Computed values

According to r2SCAN+rVV10, Au3TiTe4 [P-43m] has an Au-5d N(E_F) per eV per Au atom of 0.31, a Ti-3d N(E_F) per eV per Ti atom of 1.06, a Te-5s N(E_F) per eV per Te atom of 0.004 and a Te-5p N(E_F) per eV per Te atom of 0.64.

According to HSE06, monoclinic Ti2VTe4 [C2/m] has a calculated VBM–CBM gap of 0.05 eV.